DFT results

Compound & Space group & Theory & m_spin(Co) [Bohr magnetons] & m_spin(O) [Bohr magnetons] \\
\hline
Na7Co2O6 & C2/c, No. 15 & revPBE & 2.37 & 0.26 \\